Pb6Se2STe3 in #8 by DFT-LDA (remark: doubtful: it includes the strain energy of another functional's geometry) => energy of mixing from Pb2SeTe and Pb2STe in the Cm structure -1.705 meV/atom